Compound & Symmetry & Case & Theory & Energy of substitution [eV] \\
\hline
In$_{3}$GaAs$_{3}$Bi & Amm2 & substitutional Se on the As site (Se$_{As}$) (next to 2 Ga and 2 In), substitution level 1/12 & PET-OMat-S (machine-learned potential) & -0.42 \\